With HSE06, we obtain for isolated gallium adatom on an unsupported 2H-MoTe₂ monolayer (remark: such sites, shapes and spins missed their lab check) a Bader charge of the Ga atom (charge 0) of 0.51 e, a distance from the Ga atom to its nearest neighbour, Te (charge -1) of 2.89 Å, a height of the Ga atom above the sheet's outer atomic plane (charge -1) of 1.93 Å and a Bader charge of the Ga atom (charge -1) of 0.45 e.

Calculations on Ga on the C site (Ga_C) in Si₂CN₄ (silicon carbodiimide nitride) [#41] with r2SCAN (remark: this charge state isn't settled) yield a Bader charge of the Ga atom (defect charge +2) of 1.77 e and a Bader charge of the Ga atom (defect charge +1) of 1.67 e.